Computed values

beryllium diphosphide [P41212], conduction electrons by r2SCAN with spin–orbit coupling => maximum power factor divided by relaxation time at 300 K 8.1 ×10¹⁰ W/(m K² s), maximum power factor divided by relaxation time at 600 K 17 ×10¹⁰ W/(m K² s), maximum power factor divided by relaxation time at 900 K 28 ×10¹⁰ W/(m K² s)